DFT results

LAK on r²SCAN geometries run on low-density non-crystalline InGaZnO4 (mass density 5.24 g/cm³), O atom (of a hydroxyl; neighbours Ga at 1.89 Å (which has 4 O), Zn at 1.97 Å (4 O); H at 0.966 Å; 0.97 Å from the defect) at an O vacancy holding two H (charge +2; as one H on metal and a hydroxyl; the missing O was bonded to 2 Ga and 1 Zn; nearest metals Ga at 1.7 Å, Ga at 1.9 Å, In at 4.0 Å, Ga at 4.0 Å and Zn at 4.2 Å) (remark: such values missed their lab check; a learned potential made the glass) finished: ¹⁷O quadrupole coupling C_Q (eQV_zz/h) = 7.45 MHz, electric-field-gradient (EFG) asymmetry η = 0.85